| Crystal | Space group | Method | Lowest zone-center optical phonon frequency (negative if imaginary) [cm^-1] |
|---|---|---|---|
| potassium iridium sulfide (KIrS2) | #156 | PBEsol | 92.56 |
| hafnium tantalum titanium nitride (Hf2TaTi3N6) | #155 | PBEsol | 135.7 |
| calcium scandium bismuth oxide (Ca2ScBiO6) | #148 | MACE-MPA-0+D3(BJ) (machine-learned potential) | -32.59 |
| BeZn3S2Se2 | Cmm2 | PET-OMat-S (machine-learned potential) | 78.27 |